Calculated properties

NiPtIn3 intermetallic (P2/m), in the unit cell of PtAuIn3 | DFT-PBEsol | density of states within about 0.2 eV of the Fermi level: 0.358 states/eV per atom
WTiSn2Se8 (C2/m) | DFT (LDA) | density of states within about 0.4 eV of the Fermi level: 0.517 states/eV per atom
iridium aluminum fluoride IrAlF6 (R-3) | DFT-r2SCAN | volume: 11.3 Å³ per atom
In4SiO8 (C2/m) | MACE-MPA-0 (machine-learned potential) | formation energy: -1.83 eV per atom
Sr2Ca2SbBiO (I4mm) | DFT-HSE06 | calculated smallest direct gap: 1.533 eV
Hf2CrIr (P4/mmm) | vdW-DF-C09 | density of states within about 0.2 eV of the Fermi level: 0.761 states/eV per atom | mean Fermi velocity: 3.199 10⁵ m/s | spin polarisation near the Fermi level: -45.90 % | largest spin moment on one atom: 1.073 μB
WSSe (P-6m2), -1% biaxial strain in the (0001) plane | GFN1-xTB (tight binding) (remark: doubtful: it relaxed to a cell whose proportions differ from the given one's by over 8%) | hole mass (harmonic mean over directions): 1.173 m_e | energy relative to the unstrained cell: 2.541 meV/atom | mean in-plane stress, positive in tension: -2.306 GPa
calcium copper beryllium phosphide Ca3Cu2Be2P4 (P-3m1) | PET-OMAD-S (machine-learned potential) | lowest optical phonon at the zone centre (negative if imaginary): 71.19 cm⁻¹
Ti2Co4InAl intermetallic (P4/mmm) | DFT-PBEsol (remark: doubtful) | reflectance at 589 nm: 58.72 % | refractive index at 193 nm: 1.607 | extinction coefficient at 193 nm: 1.974
Ti3NbMn4 intermetallic (Pmmm) | revTPSS (remark: doubtful: it includes the strain energy of another functional's geometry) | formation energy: -0.24 eV per atom
vanadium tungsten oxide V2WO8 (P1), P1 configuration, 30% heteroatomic pairs | DFT-PBEsol | energy relative to the Cm order with 20% unlike pairs: 19.95 meV/atom
cadmium tungsten niobium nitride Cd2WNbN4 (P-6m2), 10 GPa | DFT-PBEsol | reflectance at 589 nm: 34.42 % | refractive index at 589 nm: 3.498 | extinction coefficient at 589 nm: 1.051 | refractive index at 193 nm: 2.580 | extinction coefficient at 193 nm: 2.518
lead dioxide (Pnma) | MACE-MPA-0 (machine-learned potential) | formation energy: -0.96 eV per atom; vs experiment: PbO2 (β, P42/mnm): formation enthalpy -66.12 kcal/mol, or -0.9557 eV/atom (298 K)
barium lanthanum tantalum oxide Ba2LaTaO6 (C2/m) | DFT-r2SCAN (remark: doubtful) | electron effective mass: 0.76 electron masses
MnCo4Ga3 intermetallic (Pmmm) | DFT-r2SCAN (remark: doubtful) | formation energy: -0.24 eV per atom
uranium cobalt silicide UCo2Si2 (P4/nmm) | DFT-PBEsol (remark: without LO-TO splitting) | highest zone-center phonon: 430 cm⁻¹
IrNiP (P4/nmm) | DFT-HSE06 (remark: doubtful: it includes the strain energy of another functional's geometry) | formation energy: -0.56 eV per atom
TiGeSi2O8 (P3) | DFT-PBEsol | electron effective mass: 3.11 electron masses
CoTa intermetallic (Pm-3m) | DFT-PBEsol (remark: not the ground state) | volume: 14.0 Å³ per atom
Ir2NiCuAl6 (Amm2), at 5 GPa | DFT-r2SCAN | lattice constant a: 4.364 Å | lattice constant b: 4.365 Å | lattice constant c: 13.81 Å | density: 8.438 g/cm³ | mean distance to the nearest neighbour: 2.525 Å | shortest distance from Ni to its first shell of neighbours: 2.482 Å
chromium cadmium carbide Cr2CdC (Cm), uud spin arrangement | DFT-r2SCAN (remark: doubtful) | magnetic moment: 0.15 μB per atom
silver dicyanamide (Pnma), (001) in-plane biaxial strain of +3% | DFT-r2SCAN | calculated smallest direct gap: 4.101 eV
Be2Zn3S3Te2 (R3m) | DFT-PBEsol | formation energy: -0.56 eV per atom
GaCuSeTe (R3m) | WC | density of states within about 0.2 eV of the Fermi level: 0.276 states/eV per atom